Calculated properties

crystal & case & method & remark & coating-induced work function change [eV] \\
\hline
pristine Ir(111) & ordered monolayer of the amine C18H39N (R-NH2 → RNH2*, R = octadecyl), 4.49 molecules per square nanometre, with 2 in the computational cell & rev-vdW-DF2 & this kind of calculation missed its lab check; such changes were mostly too negative & -3.45 \\